Simulation summary

compound  space group  method  result
RhMg2Si3  P6_3/mmc  r2SCAN  ε_2 at 0.5 eV excluding the intraband (Drude) term 45; ε_2 at 0.75 eV excluding the intraband (Drude) term 29; ε_2 at 1 eV excluding the intraband (Drude) term 25; ε_2 at 1.25 eV excluding the intraband (Drude) term 21; ε_2 at 1.5 eV excluding the intraband (Drude) term 22; ε_2 at 2 eV excluding the intraband (Drude) term 29
Zr2GeSiTe2  P-4m2  r2SCAN+rVV10  ε_2 at 3 eV excluding the intraband (Drude) term 15; ε_2 at 5 eV excluding the intraband (Drude) term 13
Hf2NbNi  P4/mmm  r2SCAN  ε_2 at 3 eV excluding the intraband (Drude) term 15; ε_2 at 5 eV excluding the intraband (Drude) term 12
cubic PrH2  -  r2SCAN  ε_2 at 3 eV excluding the intraband (Drude) term 9.0; ε_2 at 5 eV excluding the intraband (Drude) term 4.9
VW  Pm-3m  r2SCAN  ε_2 at 0.5 eV excluding the intraband (Drude) term 25; ε_2 at 0.75 eV excluding the intraband (Drude) term 23; ε_2 at 1 eV excluding the intraband (Drude) term 25; ε_2 at 1.25 eV excluding the intraband (Drude) term 23; ε_2 at 1.5 eV excluding the intraband (Drude) term 25; ε_2 at 2 eV excluding the intraband (Drude) term 25
Sr2AlIrO6  Fm-3m  r2SCAN  ε_2 at 0.5 eV excluding the intraband (Drude) term 1.3; ε_2 at 0.75 eV excluding the intraband (Drude) term 20; ε_2 at 1 eV excluding the intraband (Drude) term 8.5; ε_2 at 1.25 eV excluding the intraband (Drude) term 0.32; ε_2 at 1.5 eV excluding the intraband (Drude) term 0.14; ε_2 at 2 eV excluding the intraband (Drude) term 0.46
Pt9Al2Sb  P4/mmm  r2SCAN  ε_2 at 3 eV excluding the intraband (Drude) term 20; ε_2 at 5 eV excluding the intraband (Drude) term 7.9
Ga4RhMg3  C2/m  r2SCAN  ε_2 at 3 eV excluding the intraband (Drude) term 15; ε_2 at 5 eV excluding the intraband (Drude) term 6.1
Heusler SnFeCo2  Fm-3m  r2SCAN  ε_2 at 3 eV excluding the intraband (Drude) term 13; ε_2 at 5 eV excluding the intraband (Drude) term 7.0
Pt2AuIn  Pmmm  r2SCAN  ε_2 at 3 eV excluding the intraband (Drude) term 11; ε_2 at 5 eV excluding the intraband (Drude) term 6.3
Zn2NiZr6  P-62m  r2SCAN  ε_2 at 0.5 eV excluding the intraband (Drude) term 94; ε_2 at 0.75 eV excluding the intraband (Drude) term 50; ε_2 at 1 eV excluding the intraband (Drude) term 34; ε_2 at 1.25 eV excluding the intraband (Drude) term 26; ε_2 at 1.5 eV excluding the intraband (Drude) term 24; ε_2 at 2 eV excluding the intraband (Drude) term 25
Ga4Pt3MgY2  P-4m2  r2SCAN  ε_2 at 3 eV excluding the intraband (Drude) term 8.9; ε_2 at 5 eV excluding the intraband (Drude) term 7.6
CuY4S3  Cmmm  r2SCAN  ε_2 at 0.5 eV excluding the intraband (Drude) term 35; ε_2 at 0.75 eV excluding the intraband (Drude) term 29; ε_2 at 1 eV excluding the intraband (Drude) term 27; ε_2 at 1.25 eV excluding the intraband (Drude) term 18; ε_2 at 1.5 eV excluding the intraband (Drude) term 14; ε_2 at 2 eV excluding the intraband (Drude) term 9.5
PaPtK2O6  Fm-3m  r2SCAN  ε_2 at 3 eV excluding the intraband (Drude) term 0.47; ε_2 at 5 eV excluding the intraband (Drude) term 6.2
Hf2NbCu  P4/mmm  r2SCAN  ε_2 at 3 eV excluding the intraband (Drude) term 13; ε_2 at 5 eV excluding the intraband (Drude) term 11
Ba3In2Si2  Immm  r2SCAN  ε_2 at 0.5 eV excluding the intraband (Drude) term 7.8; ε_2 at 0.75 eV excluding the intraband (Drude) term 8.1; ε_2 at 1 eV excluding the intraband (Drude) term 11; ε_2 at 1.25 eV excluding the intraband (Drude) term 11; ε_2 at 1.5 eV excluding the intraband (Drude) term 11; ε_2 at 2 eV excluding the intraband (Drude) term 13